Calculated properties

Compound  Space group  Case  measured  Functional  Result
galena (PbS)  Fm-3m, #225  (001) surface, 8.9 Å film  PbS (Fm-3m): electron affinity 4.6 eV (300 K)  DFT-r2SCAN  electron affinity 3.32 eV
RuCuAl2  P4/mmm  (110) surface, 10.7 Å film  -  PBEsol+SOC  work function 4.82 eV
YSc2InN4  I-4m2  (100) surface, 9.3 Å film  -  DFT-PBE  calculated band gap 1.02 eV
2H-WTe2  -  -  -  MS2  hole mass (harmonic mean over directions) 0.458 m_e
tetragonal Si3Ge  P-4m2, #115  As_Si defect (next to 4 Si), 1 in 24  -  DFT (LDA)  calculated widest gap near the Fermi level 0.396 eV; calculated gap between filled and empty levels 0.000 eV
rhombohedral BiSbTe3  R3m, #160  atomically thin sheet, 2 layers  -  PBE+D3(BJ)  calculated smallest direct gap 0.486 eV
chalcopyrite GaCuSe2  I-42d, #122  (110) surface, 9.9 Å film  GaCuSe2 (I-42d): electron affinity 4 eV  DFT-PBEsol  electron affinity 4.17 eV
ε-Ti2N  P42/mnm, #136  (100) surface, 9.9 Å film  -  DFT-PBE  work function 3.29 eV
orthorhombic WTa2CN2  Amm2, #38  -  -  DFT-PBE  density of states within about 0.2 eV of the Fermi level 0.140 states/eV per atom; shear modulus (Hill average) 182.3 GPa; Young's modulus (Hill average) 458.0 GPa; Poisson's ratio (Hill average) 0.256; longitudinal speed of sound in a polycrystal 6.282 km/s; transverse speed of sound in a polycrystal 3.596 km/s
monoclinic MoSeTe  C2/m, #12  -  -  DFT (LDA)  energy of formation -0.43 eV per atom
rhombohedral Al5PAs3Sb  R3m, #160  C_As defect (site 3 of 3), 1 in 12  -  DFT-PBE  lattice constant a 4.022 Å; lattice constant c 50.01 Å; mean distance from the doped site to its 4 nearest neighbours 2.044 Å; change in volume per atom -3.648 %
monoclinic In3As2P  Cm, #8  -  -  DFT-PBE  volume 28.5 Å³ per atom